Al<sub>2</sub>Hg<sub>2</sub>Sr (space group #139) by HSE → bulk modulus B<sub>0</sub> 58 GPa
Fr2AsOClF4 (space group I4mm) by optB86b-vdW (remark: doubtful: it includes the strain energy of another functional's geometry) → formation energy from the elements -2.2 eV atom⁻¹
V<sub>2</sub>HfN (space group #129) by GGA-PBEsol → formation energy from the elements -0.9 eV atom⁻¹
PbBaF<sub>6</sub> (space group #166) by GGA-PBEsol → formation energy from the elements -2.7 eV atom⁻¹
Mn<sub>2</sub>SrSb<sub>2</sub> (space group #139), 0.5 GPa by r²SCAN+rVV10 → magnetization M 0.0 μB per atom
KFrCl<sub>2</sub> (space group #166) by GGA-PBEsol → calculated band gap 4.5 eV
AlLiIrZr (space group #216) by HSE12s (remark: without LO-TO splitting) → ω<sub>max</sub>(Γ) 433 cm⁻¹
IrPbCsH<sub>6</sub> (space group #156) by GGA-PBEsol → mean atomic volume 15 A^3/atom
AgSrO<sub>2</sub> (space group #123) by HSE → near-Fermi-level density of states (DOS, window half-width ≈ 0.2 eV) 0.126 states/eV per atom, G<sub>Hill</sub> 50.93 GPa, E<sub>VRH</sub> 131.0 GPa, C<sub>11</sub> 267.5 GPa, C<sub>12</sub> 114.8 GPa, C<sub>13</sub> 24.36 GPa
Ag3Cd2BiO6 (space group C2/m) by r²SCAN → calculated band gap 0.0 eV
Zr<sub>3</sub>Cd<sub>2</sub>O<sub>8</sub> (space group #12) by r²SCAN → mean distance d<sub>avg</sub> of the 6 nearest atoms from the Cd site 2.444 angstrom
Cd<sub>2</sub>HgS<sub>2</sub>Se (space group #119) by PET-OMAD-S (machine-learned potential) → bulk modulus B<sub>0</sub> 56 GPa